Calculated properties

compound	case	theory	result
intermediate in the aqueous cleavage of the Ge-H bond of GeH2(GeH3)-H (a cluster model of germanium) by OH⁻ with N(CH3)4⁺	3 further explicit waters, etchant at 1 mol/L, its parts already together, direct path with no adduct; at this point: with the bond broken and a new group on the center	ωB97M-V/SMD//B3LYP-D4	intrinsic atomic orbital partial charge on the central germanium atom 0.68 e; charge of the departing H atom in the intrinsic atomic orbital basis -0.60 e; Ge-O Wiberg bond order (new bond) 0.75
third transition state in the aqueous cleavage of the Ge-Ge bond of GeH2(OH)-GeH3 (a cluster model of germanium) by F⁻ with NH4⁺	3 further explicit waters, etchant at 1 mol/L, its parts already together, associative path; at this point: H transfer	ωB97M-V/SMD//B3LYP-D4	intrinsic atomic orbital partial charge on the central germanium atom 1.22 e; charge of the departing Ge atom in the intrinsic atomic orbital basis -0.09 e
second intermediate in the aqueous cleavage of the Ge-Ge bond of Ge(OH)3-GeH3 (a cluster model of germanium) by OH⁻ with N(CH3)4⁺	3 further explicit waters, etchant at 1 mol/L, its parts already together, associative path; at this point: with the bond broken and a new group on the center	ωB97M-V/SMD//B3LYP-D4	intrinsic atomic orbital partial charge on the central germanium atom 1.77 e; charge of the departing Ge atom in the intrinsic atomic orbital basis -0.40 e
the second transition state in the aqueous oxidation of the Ge-Ge bond of Ge(OH)F2-GeH3 (a cluster model of germanium) by H2O2	3 further explicit waters, etchant at 1 mol/L, multistep oxidation; at this point: H transfer	ωB97M-V/SMD//B3LYP-D4	intrinsic atomic orbital partial charge on the central germanium atom 0.97 e; charge of the departing Ge atom in the intrinsic atomic orbital basis 0.82 e